ωB97M-V//r2SCAN+rVV10 predicts that the etch step (*O)2Si(OH)2 + HCl(g) → (*O)SiCl(OH)2 + *OH (HCl breaking the Si-O back bond) on amorphous SiO2 with 4.1 OH per nm² (at a site where one Si atom starts bonded to O at 1.60, O at 1.63, O at 1.64, O at 1.64 Å, 1.45 nm² cell) (remark: not checked against measurements; one patch of a glass that a learned potential made; one site of one small amorphous model; the surface is metastable, as it has a lower form) has a reactant adsorption energy before reaction (negative means binding) of -0.32 eV, an energy of the product relative to the separated reactants of 0.05 eV and a minimum ΔE_rxn over the sites sampled (separated reactants → product) of -0.14 eV. rev-vdW-DF2//r2SCAN+rVV10 predicts that the reaction SiH3Cl(g) → SiH3* + Cl* (dissociative adsorption) at neighbouring atoms of two dimers in one row (bare Si and bare Si) on otherwise H-passivated Si(001)-2×1 surface (slab model with a 2.36 nm² lateral cell) (remark: not checked against measurements) has a reactant adsorption energy (negative if bound) of -0.32 eV and an E(product) − E(separated reactants) of -2.56 eV. RPBE//r2SCAN+rVV10 gives the reaction Ge2H6(g) → GeH3* + GeH3* (dissociative adsorption; the two halves go to facing atoms of two dimer rows) at whichever two nearby dimer atoms give the lowest path (bare Ge and bare Ge) on clean Si(001)-2×1 terminated by a monolayer of Ge (slab model with a 2.36 nm² lateral cell) (remark: not checked against measurements) a reactant adsorption energy (negative if bound) of 0.15 eV, an E(product) − E(separated reactants) of -0.55 eV and a best-site reaction energy, separated reactants to product (best of the sites found) of -1.09 eV.